DFT results

According to r2SCAN+rVV10, β-Si3N4(0001) with 6.0 Cl and 6.0 NH per nm² and adsorbed SiCl4 (molecular adsorption, coverage 0.67 nm⁻²) has a deformation energy of the surface of 0.00 eV, a deformation energy of the adsorbate of 0.00 eV, an interaction energy of the deformed adsorbate and surface of -0.31 eV, a nonlocal dispersion term of the adsorption energy of -0.24 eV, a zero-point energy change on adsorption of 0.01 eV and a highest harmonic wavenumber of the adsorbate of 616 cm-1.
According to r2SCAN+rVV10, SF6 on dehydrated amorphous SiO2 with strained, exposed Si and 1.4 free OH/nm² (molecular adsorption, coverage 0.69 nm⁻²) (remark: one small patch, and a learned potential made the glass; the surface is metastable, as it has a lower form) has a deformation energy of the surface of 0.00 eV, a deformation energy of the adsorbate of 0.00 eV, an interaction energy of the deformed adsorbate and surface of -0.37 eV and a nonlocal dispersion term of the adsorption energy of -0.26 eV.